Computed values

Calculations on WGeSi (I4mm) (-0.75% biaxial strain in the (001) plane) with LAK yield a density of states within about 0.2 eV of the Fermi energy of 0.085 states/eV per atom, an elastic strain energy of 2.538 meV per atom and an average in-plane stress (σ_xx + σ_yy)/2 (tensile > 0) of -3.710 GPa.
With r2SCAN, we obtain for GdLaPd4 (F-43m) (remark: doubtful) a density of states within about 0.2 eV of the Fermi energy of 0.333 states/eV per atom and a spin polarisation of the electronic states near the Fermi level of 9.48 %.